NaAg3ZrSe4 [P-43m]
functional: WC
theoretical smallest direct gap: 1.497 eV

MgCdSSe [R3m, #160]
functional: GGA-PBEsol
theoretical smallest direct gap: 1.289 eV

CaIn2Se4 [Fd-3m, #227]
functional: HSE06
theoretical smallest direct gap: 1.799 eV
hole mass (harmonic mean over directions): 0.784 m_e

CoAg3C6As6 [P-31m]
functional: rSCAN
theoretical smallest direct gap: 1.409 eV

Zn3SSe2 [I-4m2, #119], +1.6% biaxial strain parallel to (001)
functional: evGW0@r2SCAN
theoretical smallest direct gap: 2.875 eV

K3CdH5 [I4/mcm, #140]
functional: HSE06
theoretical smallest direct gap: 4.635 eV

CdLa2PbO6 [R3, #146]
functional: HLE17
theoretical smallest direct gap: 2.099 eV

SrO [P63/mmc, #194], starting prototype: wurtzite
functional: QSGW
theoretical smallest direct gap: 5.595 eV
experimental value: SrO (NaCl type, Fm-3m): smallest direct gap = 5.79 eV (single crystal, 2 K, direct gap at X point)

CsScSeTe [R3m]
functional: PBE0-1/3
theoretical smallest direct gap: 3.432 eV

PbIn4P4Se [R3m, #160], same cell size and shape as CdIn4P4Se
functional: HSE06
theoretical smallest direct gap: 1.223 eV

SrSiO3 [R3m, #160], same cell size and shape as SrCO3
functional: HSE06
theoretical smallest direct gap: 4.157 eV

stannite Cu2ZnGeS4, (001) in-plane biaxial strain of -1.5%, no out-of-plane cell relaxation
functional: mBEEF
theoretical smallest direct gap: 1.035 eV
experimental value: unstrained Cu2ZnGeS4 (stannite, I-42m): band gap = 2.25 eV (300 K, direct)